First-principles data

With RPBE on rescaled r2SCAN geometries, we obtain for a freestanding (110) thin film (t = 0.64 nm) of cubic HfN (space group Fm$\bar{3}$m) (4 atomic layers, in a competing nonmagnetic state) (remark: not checked against measurements; functionals differ widely on its moments; another spin state competes) a ballistic conductance per cross-sectional area (300 K, current along [1-10]) of 0.727 ×10¹⁵ S/m² and a ballistic conductance per cross-sectional area (300 K, current along [001]) of 0.504 ×10¹⁵ S/m².

With r2SCAN on rescaled PBEsol geometries, we obtain for a free-standing wire, 0.59 nm across and running along [100], of cubic Co (space group Fm$\bar{3}$m) (9 atoms per unit cell, competing magnetic state with local moments up to 2.17 μ_B summing to 18.29 μ_B) (remark: not checked against measurements; another spin state competes) a ballistic conductance per cross-sectional area (300 K, current along the wire) of 1.05 ×10¹⁵ S/m².